Simulation summary

## a-InGaZnO4 (6.9 OH/nm²), band of the bend of OH bonded to Ga and In (mixed with the C-C stretch of CH3 bonded to C; the higher in wavenumber of 2 such; 2 modes per cell) at the reacting site after the step O-H* + Si(OEt)4 → O-Si(OEt)3* + EtOH, in-plane cell area of 1.2 nm²
GGA-PBEsol results
remark: such values missed their lab check in r2SCAN+rVV10; one small patch, and a learned potential made the glass; the product may have lower forms
harmonic vibrational frequency (intensity-weighted average): 930 1/cm